DFT results

According to r²SCAN+rVV10, D022 NbAl3 in I4/mmm (partner: Mg(0001), face: (1 1 0)) has a work of adhesion to Mg(0001) by r2SCAN+rVV10 of 2.27 J/m² and a wetting ratio with Mg(0001) by r2SCAN+rVV10 of 1.60.
At the r²SCAN+rVV10 level, cubic Sc6Al2O in Fm-3m (partner: Mg(0001)) shows a work of adhesion to Mg(0001) by r2SCAN+rVV10 of 2.03 J/m² and a wetting ratio with Mg(0001) by r2SCAN+rVV10 of 1.44.
At the r²SCAN+rVV10 level, MoAl3 in Immm (partner: Mg(0001)) shows a work of adhesion to Mg(0001) by r2SCAN+rVV10 of 1.67 J/m², a wetting ratio with Mg(0001) by r2SCAN+rVV10 of 1.18 and an energy of the interface with Mg(0001) by r2SCAN+rVV10 of 0.41 J/m².
At the r²SCAN+rVV10 level, rhombohedral Ba3LaN2Br in R3m (partner: Mg(0001)) shows a work of adhesion to Mg(0001) by r2SCAN+rVV10 of 1.33 J/m².
At the r²SCAN+rVV10 level, eta-carbide-type Ti4Co2O (partner: Mg(0001)) shows a work of adhesion to Mg(0001) by r2SCAN+rVV10 of 3.12 J/m².
At the r²SCAN+rVV10 level, rhombohedral KPaN2 in R-3m (partner: Mg(0001)) shows a work of adhesion to Mg(0001) by r2SCAN+rVV10 of 0.43 J/m², a wetting ratio with Mg(0001) by r2SCAN+rVV10 of 0.30 and an energy of the interface with Mg(0001) by r2SCAN+rVV10 of 1.10 J/m².
According to r²SCAN+rVV10, trigonal Sc2Mg2N in P-3m1 has a work of adhesion to Mg(0001) by r2SCAN+rVV10 of 2.43 J/m² and a wetting ratio with Mg(0001) by r2SCAN+rVV10 of 1.72.